RuNiAl2 in P4/mmm, -0.5% uniaxial strain along [100] by PBE -> average DOS within approximately ±0.2 eV of the Fermi level 0.344 states/eV per atom, average Fermi velocity 5.340 10⁵ m/s
TiHfGe<sub>2</sub> in No. 65, +1.5% axial strain in the [010] direction by vdW-DF-C09 -> average DOS within approximately ±0.2 eV of the Fermi level 0.464 states/eV per atom, ΔE vs. the undeformed cell 1.526 meV atom⁻¹, uniaxial tensile stress (negative in compression) 1.649 GPa